Calculated properties

We ran r2SCAN+rVV10 on ordered Hg0.5Cd0.5F (R-3m) and found that its formation energy from the elements is -1.7 eV per atom.

We ran r²SCAN on RhPt2Au (P4/mmm) and found that its formation energy from the elements is 0.0 eV per atom.

When FePd4Cu3 (C2/m) is calculated with r²SCAN, the formation energy from the elements is -0.1 eV per atom.

We ran r2SCAN+rVV10 on KZnNpSe3 (Cmcm) and found that its formation energy from the elements is -1.5 eV per atom.